Task: estimate the r²SCANh result for Li4O22Ta7Te (R-3).
Answer: calculated bandgap 2.67 eV

Task: estimate the r²SCAN+rVV10 result for B2O4Zn (Pc).
Answer: E_form -2.35 eV atom⁻¹

Task: estimate the DFT (r2SCAN) result for Co2Ni2Zn (I4/mmm).
Answer: calculated density 9.04 g/cm³, energy relative to the most stable decomposition products 40 meV/atom, atomisation energy per atom 4.12 eV atom⁻¹ and DOS(EF) 0.56 per eV per atom

Task: estimate the DFT (r2SCAN) result for Au2BaO4 (Cmmm).
Answer: calculated density 8.04 g/cm³, energy relative to the most stable decomposition products 91 meV/atom and atomisation energy per atom 4.02 eV atom⁻¹